Compound	Symmetry	System	Method	Remark	Isotropic ²⁹Si hyperfine coupling a [MHz]	Axial ²⁹Si hyperfine coupling b (A∥ = a + 2b) [MHz]
4H-SiC	P63mc	Pd on Si's site, 4H polytype, charge -1, spin 3/2, on the hexagonal site of Si, about C3v symmetry, nucleus: Si with 4 C at 1.87 to 1.89 Å, 6.18 Å from the atom with the most spin, mean of 3 alike	DD-PBE0 on HSE06 geometries	the isotropic part lacks core polarization	-2.34	-0.20
diamond cubic Si	Fd-3m	Au on Si's site next to Sn on Si's site, charge +1, spin 1, about C3v symmetry, nucleus: Si with 3 Si at 2.34 to 2.37 Å and 1 Sn at 2.54 Å, 4.24 Å from the atom with the most spin, mean of 3 alike	PBEsol on HSE06 geometries	the ground state is unsure; the isotropic part lacks core polarization	-1.95	-1.62